Si (space group Pm-3m)
functional: PBEsol+SOC
density of states within about 0.2 eV of the Fermi level: 0.425 states/eV per atom

WNi4Al3 (space group I4/mmm), lattice fixed to that of WRu4Al3
functional: r2SCAN
density of states within about 0.2 eV of the Fermi level: 0.550 states/eV per atom

NiAgCu6 (space group P2/m), at 7.5 GPa
functional: mBEEF
density of states within about 0.2 eV of the Fermi level: 0.338 states/eV per atom

Ba3BiAs4 (space group Immm), +1.5% uniaxial strain along [001]
functional: r2SCAN+SOC
remark: doubtful
density of states within about 0.2 eV of the Fermi level: 0.372 states/eV per atom

LaGa2Sb (space group P4/mmm)
functional: HSE06
density of states within about 0.2 eV of the Fermi level: 0.291 states/eV per atom

SrCu (space group Pm-3m)
functional: vdW-DF-cx
density of states within about 0.2 eV of the Fermi level: 0.755 states/eV per atom
mean Fermi velocity: 6.089 10⁵ m/s
shear modulus (Hill average): 17.75 GPa
Young's modulus (Hill average): 46.28 GPa
energy relative to the P63/mmc structure: 155.4 meV/atom
Poisson's ratio (Hill average): 0.304

CoPtNiSi6 (space group P3m1)
functional: r2SCAN
density of states within about 0.2 eV of the Fermi level: 0.155 states/eV per atom

Mg2LaAs2 (space group P-3m1), +4.5% biaxial strain in the (0001) plane, other dimensions held
functional: HSE06
density of states within about 0.2 eV of the Fermi level: 0.349 states/eV per atom

La2RhIn4Ge2 (space group I4/mmm)
functional: HSE06
density of states within about 0.2 eV of the Fermi level: 0.328 states/eV per atom

Ti3MoC3N (space group R3m), -2.25% biaxial strain in the (10-10) plane
functional: PBEsol
density of states within about 0.2 eV of the Fermi level: 0.362 states/eV per atom
energy relative to the unstrained cell: 20.58 meV/atom
mean in-plane stress, positive in tension: -15.42 GPa

Hf2NbSe6 (space group C2/m)
functional: HSE06+D3(BJ)
density of states within about 0.2 eV of the Fermi level: 0.239 states/eV per atom

Zr5In2Ge (space group I4/mmm), lattice fixed to that of Zr5In2Sn
functional: TM
density of states within about 0.2 eV of the Fermi level: 0.898 states/eV per atom

Fe2Pd3Ni3 (space group Pm), +1.5% (001) biaxial strain
functional: PBEsol
density of states within about 0.2 eV of the Fermi level: 1.078 states/eV per atom
spin polarisation near the Fermi level: -65.73 %
largest spin moment on one atom: 2.787 μB
energy relative to the unstrained cell: 6.162 meV/atom
mean in-plane stress, positive in tension: 5.239 GPa

Nb6Cr2Sn (space group Imm2), +3% biaxial strain in the (001) plane, other dimensions held
functional: WC
density of states within about 0.2 eV of the Fermi level: 1.113 states/eV per atom

ScIrCo2 (space group P4/mmm)
functional: PBEsol+SOC
density of states within about 0.2 eV of the Fermi level: 1.442 states/eV per atom

WZnO2 (space group R-3m)
functional: r2SCAN
density of states within about 0.2 eV of the Fermi level: 0.414 states/eV per atom
mean Fermi velocity: 5.925 10⁵ m/s

CrFeRhGe (space group F-43m)
functional: HSE06
remark: doubtful: the run may have ended in a false, metastable or unconverged electronic or spin state
density of states within about 0.2 eV of the Fermi level: 0.858 states/eV per atom
spin polarisation near the Fermi level: -47.21 %
largest spin moment on one atom: 2.924 μB

Cs2RhCl5 (space group P4/mmm)
functional: AM05
density of states within about 0.2 eV of the Fermi level: 0.949 states/eV per atom
largest spin moment on one atom: 0.214 μB

Sn3Ge2Si3 (space group P3m1), at 3 GPa
functional: r2SCAN+rVV10
density of states within about 0.2 eV of the Fermi level: 0.155 states/eV per atom

TiNi2Zn3 (space group P4/mmm)
functional: PBEsol
density of states within about 0.2 eV of the Fermi level: 0.708 states/eV per atom

Sc3PtAu2 (space group P4/mmm), lattice fixed to that of Sc3PtNi2
functional: r2SCAN
remark: doubtful
density of states within about 0.2 eV of the Fermi level: 0.661 states/eV per atom

B2 TiRu (space group Pm-3m), -1.5% uniaxial strain along [111], other dimensions held
functional: PBEsol
density of states within about 0.2 eV of the Fermi level: 0.262 states/eV per atom
mean Fermi velocity: 7.030 10⁵ m/s
energy relative to the unstrained cell: 4.154 meV/atom
uniaxial stress, positive in tension: -5.723 GPa

Y2BiS2 (space group I4/mmm)
functional: r2SCAN
density of states within about 0.2 eV of the Fermi level: 0.434 states/eV per atom

Au3Cu7 (space group C2/m)
functional: LDA
density of states within about 0.2 eV of the Fermi level: 0.287 states/eV per atom

YTiZrIr2 (space group I-4m2)
functional: HSE06
density of states within about 0.2 eV of the Fermi level: 0.675 states/eV per atom

YSe (space group P63mc)
functional: LDA
density of states within about 0.2 eV of the Fermi level: 1.820 states/eV per atom
mean Fermi velocity: 1.624 10⁵ m/s

MoWIr4Al2 (space group P4/mmm)
functional: PBEsol
density of states within about 0.2 eV of the Fermi level: 0.294 states/eV per atom

CoSc2O (space group R-3m), -2% [0001] uniaxial strain
functional: r2SCAN
density of states within about 0.2 eV of the Fermi level: 0.675 states/eV per atom
mean Fermi velocity: 3.123 10⁵ m/s
energy relative to the unstrained cell: 3.327 meV/atom
uniaxial stress, positive in tension: -4.266 GPa

Lu4AsTe3 (space group Cmmm), at 0.5 GPa
functional: MS-B86bl
density of states within about 0.2 eV of the Fermi level: 0.381 states/eV per atom

Pd4Ag (space group R-3m), -1% [11-20] uniaxial strain
functional: PBEsol
remark: doubtful: the average over energy may be far from the value at the Fermi level itself, and can even change the other way
density of states within about 0.2 eV of the Fermi level: 1.604 states/eV per atom

Sm2Ir3PdSi4 (space group P-4m2)
functional: LDA
density of states within about 0.2 eV of the Fermi level: 3.043 states/eV per atom
spin polarisation near the Fermi level: 80.04 %
largest spin moment on one atom: 5.447 μB

L12 YPd3 (space group Pm-3m)
functional: LDA
density of states within about 0.2 eV of the Fermi level: 0.526 states/eV per atom
mean Fermi velocity: 4.298 10⁵ m/s